Computed values

With r²SCAN+rVV10, we obtain for one Cl2 molecule on free-standing trigonal-prismatic (1H) monolayer MoS2 with a vacancy cluster of one Mo and all six surrounding S (dissociated and chemisorbed) (remark: one such state, which may not be the lowest) a centre-of-mass distance to the sheet's mid-plane of 0.00 Å, an in-plane radial distance r of the center of mass from the defect center of 0.75 Å, a Bader charge of the molecule's atoms together of -1.10 e, a shortest Cl(molecule)–Mo(sheet) distance of 2.38 Å, a Cl-Cl distance between the molecule's formerly bonded atoms of 3.436 Å and a maximum displacement magnitude u_max among sheet atoms of 0.30 Å.